Simulation summary

compound	symmetry	system	method	result	measured
Zr5Ge3	P63/mcm	(11-22) surface	PBEsol	work function 3.73 eV	-
MnP-type NiSi	-	-	revTPSS	density 6.17 g/cm³; states at Fermi level 0.24 per eV per atom	density 5.86 g/cm³ (B31 (MnP type))
LaRh3Zn2	P6/mmm	-	r2SCAN	volume 17.2 Å³/atom	-
La4PdCu3	Pmm2	-	PBEsol	shear modulus 13 GPa; Young's modulus 35 GPa	-
ZrNi15Sb4	P4/mmm	-	r2SCAN	calculated band gap 0.00 eV	-
Mg(IO3)2	P21	-	the study of doping limits (r2SCAN, against HSE06's band edges)	n-type doping limit below the conduction-band bottom 1.17 eV; p-type doping limit above the valence-band top 1.83 eV	-
BaLaPd2Sb2	P-3m1	-	r2SCAN+rVV10	volume 27.5 Å³/atom	-
Ga4SnO8	C2/m	-	HSE06	net moment 0.00 μB/atom	-